Calculated properties

Within r2SCAN-L, Ag2Au (P-3m1) is found to have a formation energy of -0.04 eV/atom.
Sr2N (R-3m) (at the lattice parameters of Ca2N) was studied in r2SCAN+D3(BJ), where its calculated band gap equals 0.00 eV.